Simulation summary

HfTiN2 (space group P4/mmm), O substituting for N (next to 2 Hf and 4 Ti), 1 in 16 / DFT-PBEsol / substitution energy: -1.62 eV
NiPtSi (space group I-4m2), neutral nickel-on-silicon antisite (Ni_Si), 24-atom cell, μi = μi(pure element) / MACE-MPA-0 (machine-learned potential) / formation energy: 2.48 eV
PdPtSi2(0 1 0) slab (space group P21/m), t_film = 5.3 Å / DFT (LDA) / density of states within about 0.2 eV of the Fermi level: 0.383 states/eV per atom
Sn2ZrS6, neutral tin vacancy (V_Sn) in a sheet, supercell size: 27 atoms / DFT-r2SCAN (remark: doubtful) / electron affinity: 5.27 eV
Sn3HfS8 (space group C2/m), nanosheet, 1 ML / r2SCAN+D3(BJ) / formation energy: -0.81 eV per atom
tetragonal rutile VO2, chromium substitutional on vanadium (Cr_V), 1/8 substitution / DFT-PBEsol / density of states within about 0.4 eV of the Fermi level: 0.503 states/eV per atom / spin polarisation near the Fermi level: 70.83 % / net spin moment of the cell: 8.927 μB / largest spin moment on one atom: 2.009 μB
W2Se3Te (space group C2/m) / PET-MAD-S 1.6+D3(BJ) (machine-learned potential) / shear modulus (Hill average): 22.69 GPa / Young's modulus (Hill average): 57.76 GPa / Poisson's ratio (Hill average): 0.273
Ge4Si3C(0 1 0) slab (space group Cm), t_film = 9.4 Å / SCAN / ionization potential: 4.97 eV